Computed values

Compound  Case  Theory  Remark  Result
gaseous Pt(CO)2  name: dicarbonylplatinum  PBE0-D3(BJ)//ωB97X-D3(BJ)  not checked against measurements  ionization energy without geometry relaxation 8.91 eV; electron affinity (vertical) 0.87 eV; EA_adiab 1.06 eV; vertical detachment energy of the anion 1.17 eV
gaseous Mg(OH)  name: hydroxomagnesium  CCSD(T)//ωB97X-D3(BJ)  not checked against measurements  ionization energy without geometry relaxation 7.47 eV; adiabatic IP 7.39 eV; electron affinity (vertical) 1.09 eV; EA_adiab 1.16 eV; vertical detachment energy of the anion 1.23 eV